Calculated properties

Q: What does MACE-MPA-0 (machine-learned potential) give for a neutral Ba vacancy in BaSrCl4 (P4/mmm) (24-atom cell, from the pure elements)?
A: The energy of formation is 9.4 eV.

Task: estimate the r2SCAN+rVV10 result for a neutral missing Ta atom (v_{Ta}) in hexagonal Nb4TaN5 (P-6m2, no. 187) (40-site supercell, all Δμ = 0 relative to the elemental phases).
Answer: energy of formation 4.1 eV

Q: What does SevenNet-l3i5 (machine-learned potential) give for a neutral interstitial H atom (H_{i}) in trigonal Mo7TiN8 (P3m1, no. 156) (32-site supercell, all Δμ = 0 relative to the elemental phases)?
A: The energy of formation is 1.6 eV.

Q: What does DFT-PBEsol give for a neutral missing S atom (v_{S}) (site 3 of 4) in trigonal Zn3MgS4 (P3m1, no. 156) (in-plane strain: +1% biaxial, plane: (0001), cell size: 32 atoms, μi = μi(pure element))?
A: The energy of formation is 3.9 eV.